{"compound": "hexagonal SiC (4H, P6₃mc) with 1.3×10²¹ V atoms/cm³ occupying 2.78% of the Si positions", "system": "ordered neutral k-site dopants, 4 C neighbors, undoped-host lattice (r2SCAN), site sym. m, w/o SOC", "method": "DFT-r2SCAN", "remark": "not checked against measurements; another form is close in energy, and other methods may prefer it", "percentage contribution of vanadium to the conduction band minimum (CBM) [%]": 31, "conduction band edge spin splitting (minority minus majority) [eV]": 0.054}